compound  space group  theory  result
LiFe$_3$N  Pm-3m, cubic  r2SCAN meta-GGA  largest atom-resolved magnetic moment 2.59 μ_B; J$_s$ 1.65 T; absolute value of the spin polarization at E$_F$ 81 %; energy advantage of parallel spin alignment over the best alternative arrangement 31 meV per magnetic atom
K$_2$Mn$_5$O$_{10}$  C2/m, monoclinic  r2SCAN+U  largest atom-resolved magnetic moment 3.31 μ_B; J$_s$ 1.01 T; energy advantage of parallel spin alignment over the best alternative arrangement 4 meV per magnetic atom